First-principles data

AuPd₃Fe in C2/c, neutral missing Fe atom (V_Fe), 30-atom cell | DFT (PBEsol) | DOS within ~0.4 eV of E_F 0.873 states/eV per atom | near-E_F spin polarization -39.94 % | cell spin magnetic moment 20.38 Bohr magnetons | largest atomic spin magnetic moment 3.300 Bohr magnetons